Calculated properties

Crystal & Symmetry & Theory & Remark & net magnetic moment μ [μ_B/atom] \\
\hline
tetragonal K1 Zn11 & No. 141 & r2SCAN & - & 0.0 \\
ScNi2As2 & P4/nmm & r2SCAN & - & 0.0 \\
La4Ni3Ir & Pmm2 & LDA & - & 0.0 \\
monoclinic O32 P8 Sb7 Sc1 & No. 8 & rev-vdW-DF2 & - & 0.0 \\
monoclinic As4 S3 Y8 & No. 12 & PBEsol & - & 0.0 \\
hexagonal Al5 Ca3 Sr4 & No. 194 & r²SCAN+rVV10 & - & 0.0 \\
Zn4TeSe3 & I-42m & r²SCAN+rVV10 & - & 0.0 \\
α-LiAlH4 & P21/c & HSE06 & - & 0.0 \\
tetragonal As16 In15 Zr1 & No. 121 & r²SCAN+rVV10 & the magnetic order is undecided & 0.0 \\
orthorhombic Bi1 Nb1 O6 Ti1 & No. 33 & r²SCAN+U & - & 0.0 \\
Sr2(PO4)I & P21/c & r2SCAN & - & 0.0 \\
tetragonal Cl4 Re1 Te2 & No. 82 & r²SCAN+rVV10 & - & 0.0 \\
HfZr2Bi3 & Cmcm & r2SCAN & - & 0.0 \\
CdZn4Te5 & P3m1 & r²SCAN+rVV10 & - & 0.0 \\
epsilon-HfH$_{2}$ & - & r2SCAN & - & 0.0 \\
tetragonal Ge1 Hf1 Ho1 & No. 129 & r2SCAN & 4f moments left out & 0.0 \\